DFT results

## V$_3$Nb (P4/mmm, No. 123), at the lattice parameters of V$_3$W
DFT-LDA results
electronic density of states near the Fermi level (within about 0.2 eV): 1.632 states/eV per atom
average v$_F$: 3.699 10⁵ m/s